Calculated properties

According to r2SCAN0, Ag1 Cd1 In2 Na1 S6 Zn1 (Pm, #6) (remark: doubtful: it includes the strain energy of another functional's geometry) has an alloy formation enthalpy from the Pm parent compounds NaAgCd2In2S6 and NaAgZn2In2S6 of -0.001 meV/atom.